Computed values

[r2SCAN on r2SCAN+rVV10 geometries] Si(100)-(2×1):H with H–Si–Si–H dimers, surface Si atom (bonded to H and 3 Si; level with the surface's top heavy atom; one of 8 alike): Bader charge of Si (ground state) = 0.56 e, Bader charge of Si (with the core hole, counting its charge) = -0.71 e
[r2SCAN on r2SCAN+rVV10 geometries] dehydrated a-SiO2 surface carrying free OH groups (1.4 per nm²) alongside strained, exposed Si atoms, surface Si atom (bonded to 3 O, and to C of the adsorbate; 1.3 Å below the adsorbate-free surface's top heavy atom) beside reacted CO (inserted into a surface Si-O bond), surface coverage 0.69 nm⁻² (remark: one small patch, and a learned potential made the glass; the surface is metastable, as it has a lower form; other products may be lower): Bader charge of Si (ground state) = 3.10 e, Bader charge of Si (with the core hole, counting its charge) = 2.92 e